formula	case	theory	remark	lower limit of log10 of the uptake-rate ratio Ru(0001)/SiOCH at 250 °C	upper bound on log10 of the uptake-rate ratio, Ru(0001) to SiOCH, at 250 °C
bare Ru(0001) versus methylated amorphous SiO2 (a model of SiOCH), with 2.8 Si-CH3 and 1.4 OH per nm²	initial uptake of tricarbonyl(trimethylenemethane)ruthenium after the inhibitor butylphosphonic acid (100 Pa; a layer with a one-molecule gap in each cell wherever it stays, which leaves SiOCH with none), precursor at 10 Pa	transition-state theory on r2SCAN+rVV10 (no better than guessing on published processes)	this method missed its lab check on sticking probabilities; first steps on ideal surfaces, not a film's selectivity; one patch of a glass that a learned potential made; the limits are for a further step that takes 1 s or no time; the slab may have a lower form; this approach missed its lab check on selectivity; uptake on Ru(0001) is rough; uptake on SiOCH may be too low	-10.1	-8.7